First-principles data

1. HfSnO4 (P-421m): DFT (PBE) CBM effective mass 0.38 m0
2. bismuthyl iodide (BiOI) (Pnma): r2SCAN+D3(BJ) CBM effective mass 0.49 m0
3. wolframite-type zinc tungsten oxide, uniaxial [010] strain of +1%: DFT (PBE) (remark: doubtful: the differences between the cells may be largely numerical noise or rounding) CBM effective mass 1.24 m0
4. Mg3Zn2Cd3Te8 (Pm): DFT (PBEsol) CBM effective mass 0.10 m0